First-principles data

r²SCAN+rVV10 with HSE06 band edges predicts that Cl on Se's site in GeAsSe [Pnna] (in the growth that favours it most, with chemical potentials relative to the elements of -1.43 eV for Cl and -0.5 eV for Se) (remark: not checked against measurements) has a formation energy (charge -3, Fermi level at VBM) of 7.45 eV.

rev-vdW-DF2 predicts that the band of the torsion of OH bonded to Hf (the higher in wavenumber of 2 such; one mode per cell) at the reacting site before the step O-HfCl(OH)2* + H2O → O-Hf(OH)3* + HCl (earlier: HfCl4 binds at O-H and loses Cl as HCl, then H2O replaces the grafted group's Cl with OH, releasing HCl (twice)) on hydroxylated α-cristobalite SiO2(101) (single silanols, 4.9 OH/nm²) (1.6 nm² cell) (remark: not checked against measurements; less sure, as it couples to atoms that were held) has an IR intensity per cell with the field normal to the surface of 11 km/mol.

PBEsol with a finer k-mesh on r²SCAN+rVV10 geometries predicts that a Pca2_1 Hf0.5Zr0.5O2(001) ferroelectric capacitor with Si-terminated CoSi2(001) electrodes under short-circuit boundary conditions (8 cation planes thick, ordered alloy, fluorite-type CoSi2 strained to fit the film, abrupt single-domain model, polarization counted from cubic fluorite, with 1/2 O added and 1/2 H added for each outermost cation at its top interface, at the bottom electrode) (remark: the same calculation in r2SCAN+rVV10 missed its lab check; the electrode is strained by up to 5.1%; an electrode reconstructed; electrons in the film probably pin an interface's barrier; includes any change in the interface's bonding) has a ΔΦ_B for electrons (P away from electrode − P toward electrode) of -0.25 eV.

r²SCAN+rVV10 predicts that polar orthorhombic (Pca21) Hf0.5Zr0.5O2 with Gd on 6.25% of the cation sites and compensating vacancies on 1.56% of the O sites (clamped to the polar phase's (001) plane at +2% biaxial strain, in its own lowest orientation, one quasi-random Hf15Zr15Gd2O63 cell) (remark: not checked against measurements) has an energy relative to the polar orthorhombic Pca2_1 film of -14.4 meV per formula unit.

rev-vdW-DF2 gives an ordered monolayer of the alkyne C8H6 (R-C≡CH → RCC* + ½ H2, R = phenyl) on adsorbate-free Ir(111) surface (5.24 molecules per nm², 2 per cell) (remark: this kind of calculation missed its lab check; such tilts were far too large) an average cant angle of the tails, measured from the surface normal of 15 °.

r²SCAN molecular dynamics gives one impact of a neutral 25 eV Cl atom on fluorinated monoclinic HfO2(-111), with 18.3 F per nm² (incident along the normal, aimed at a point 0.1 Å from the highest Hf atom, on a line that passes 0.54 Å from F 1.8 Å above the top and 0.10 Å from Hf at the top, slab at 0 K, depths below the host's highest atom, negative above it) (remark: one trajectory, not a mean) a kinetic energy of the impinging particle at a simulation time of 0.8 fs of 25.05 eV, a kinetic energy of the impinging particle at a simulation time of 6.2 fs of 25.09 eV, a kinetic energy of the impinging particle at a simulation time of 11.6 fs of 24.41 eV, a kinetic energy of the impinging particle at a simulation time of 17.3 fs of 18.62 eV, a kinetic energy of the impinging particle at a simulation time of 21.1 fs of 12.21 eV and a kinetic energy of the impinging particle at a simulation time of 25.4 fs of 8.41 eV.

ωB97M-V/SMD//B3LYP-D4 predicts that the third transition state in the aqueous cleavage of the Si-Si bond of SiH3-SiH3 (a cluster model of silicon) by OH⁻ (no further explicit waters, etchant at 1 mol/L, associative path; at this point: H transfer) has an IAO atomic charge at the Si centre of 1.01 e and an IAO-derived partial atomic charge on the Si being displaced of 0.00 e.

r²SCAN on r²SCAN+rVV10 geometries predicts that a Cl atom (in Cl3Zr; bonded to Zr; one of 3 alike) of reacted ZrCl4 (split into Cl3HOZr (with OH from the slab, on O) and Cl (on Ge)) on (2×1)-reconstructed Ge(100) surface with one Ge–OH and one Ge–H per dimer, all Ge–OH on the same side of the row (coverage 0.78 per nm²) (remark: other products may be lower) has an atoms-in-molecules (AIM) charge on Cl in the ground state of -0.63 e, a Q_Bader of Cl (final state, incl. core-hole charge) of 0.09 e, a core-hole-induced increase in the adsorbate's Bader electron count (overestimates CT) of 0.21 and a range (max − min) of Cl 2p3/2 shifts over like atoms in the initial-state approximation of 0.60 eV.

rev-vdW-DF2 predicts that the band of the Ge-H stretch of GeH bonded to three Si (one mode per cell) at the reacting site after the step H2O(g) → OH* + H* (at the two atoms of one dimer (bare Si and bare Ge)) on H/Si(001)-(2×1) (fully covered apart from the reacting sites) (2.4 nm² cell) (remark: the product may have lower forms) has a d_avg of the bonds involved in the stretching mode of 1.552 Å.

rev-vdW-DF2 predicts that CH3CHCH2* → CH3CHCH* + H* on Si-terminated CoSi2(111) with 16.1 Si/nm² preadsorbed (1.12 nm² cell) (remark: the barrier may be too high, as the path starts above the reactants' lowest state) has a C–H distance in the transition state, breaking bond of 1.41 Å, a TS imaginary mode frequency with a frozen slab (absolute value) of 994 cm-1, a q_Bader(ads) at the TS of -0.50 e and an E_ZPE(TS) − E_ZPE(IS) of -0.21 eV.

optB88-vdW//rev-vdW-DF2 gives atomic Si adsorbed on Mo(110) precovered with 11.4 Si per nm² (1.75 nm² cell) (remark: the same calculation in rev-vdW-DF2 missed its lab check on clean surfaces) a ΔE_form (ref. SiH4(g) and H2(g)) of -0.64 eV.

r²SCAN ΔSCF on HSE06 geometries predicts that an O atom (bonded to 2 Al at 1.74 to 1.79 Å with an angle of 116°; 3.2 Å from the defect's centre; 3.1 Å into the amorphous Al2O3 from the interface at the Si face (0001) of 4H-SiC) at an O vacancy (charge 0; 2.9 Å into the amorphous Al2O3 from the interface at the Si face (0001) of 4H-SiC) in a stack of Al2O3 on a 4H-SiC(0001) substrate (remark: atoms' shifts narrowly missed their lab check; one small model of the interface) has an O 1s binding energy shift relative to the average inside the defect-free amorphous Al2O3 of -1.42 eV.

r²SCAN on HSE06 geometries gives a Ca atom occupying an Al lattice site in α-alumina [No. 167] (charge +2, spin 3/2, about C3 symmetry, nucleus: Al with 6 O at 1.82 to 1.99 Å, 3.25 Å from the atom with the most spin, mean of 3 alike) (remark: the ground state is unsure) an e²qQ/h of ²⁷Al of 2.69 MHz and a N↑ − N↓ in the atom's Voronoi cell of -0.003 electrons.

LC-ωPBE-D3(BJ)/SMD//B3LYP-D4 predicts that HF + ZrF3(OSi(OH)3) → Si(OH)4 + ZrF4 (in water) (undissociated molecules at 1 mol/L in pure water, no explicit solvent) (remark: checked against only a few measurements; the continuum hydrates HF too weakly) has a ΔG of reaction (25 °C) of -39.8 kJ/mol.

r²SCAN ΔSCF gives a defect pair of a C atom occupying an O lattice site and a Zn atom occupying a Ga lattice site in beta-gallium oxide (charge +3, on the O site with 3 Ga at 1.84 to 1.94 Å and the Ga site with 4 O at 1.84 to 1.87 Å, atom: C with 3 O at 1.28 to 1.31 Å, part of the defect) (remark: such values missed their lab check; less sure, as charge may have moved towards the hole) a C 1s binding energy minus that of interstitial carbon in charge state +4 of -0.64 eV and a final-state screening term in ΔE_B(C 1s) relative to C_i(q = +4) of 0.13 eV.

RPBE predicts that a single Fe adatom at a type-A step edge (square microfacet) of Re(0001) (remark: the same calculation in r2SCAN+rVV10 missed its lab check on metal adatoms) has an adatom binding energy at the foot of the step, relative to the free atom (negative if bound) of -4.542 eV.